Computed values

TaTiN (P31m)
functional: DFT (PBEsol)
average DOS within approximately ±0.2 eV of the Fermi level: 0.427 states/eV per atom
arithmetic mean of the Voigt and Reuss shear moduli: 137.0 GPa
VRH-averaged elastic modulus E: 349.6 GPa
C11: 444.4 GPa
C12: 174.4 GPa
C13: 163.6 GPa